{"formula": "Nb2Au3", "sg": "Fmmm", "xc": "PBEsol", "density of states N(E) averaged over approximately E_F ± 0.4 eV [states/eV per atom]": 0.723}
{"formula": "orthorhombic Cs2Ni4Se3S", "sg": "No. 38", "xc": "PBEsol", "D_calc [g/cc]": 6.062, "mean nearest-neighbour distance [angstrom]": 2.506, "unit-cell edge length a [angstrom]": 5.539, "b [angstrom]": 5.532, "unit-cell parameter c [angstrom]": 13.76, "⟨d⟩ from the Ni site to its 4 NNs [angstrom]": 2.313}